Computed values

According to r2SCAN, an O atom (bonded to 1 Ga and 2 Zn; 3.43 Å from the defect) at an O vacancy (charge 0; the missing O was bonded to 1 Ga and 2 Zn; nearest metals Zn at 1.8 Å, Zn at 2.4 Å, Ga at 3.5 Å, Zn at 3.6 Å and Zn at 3.6 Å) in a-InGaZnO4 (remark: not checked against measurements; a learned potential made the glass; it may ionize in a larger cell; includes a lasting rearrangement of the glass; with the core hole its sign may differ) has an initial-state contribution to the O 1s binding energy shift from the average over O atoms in the defect-free film of -0.14 eV and an initial-state O 1s core-level binding energy shift relative to the same atom in the defect-free structure of -0.16 eV.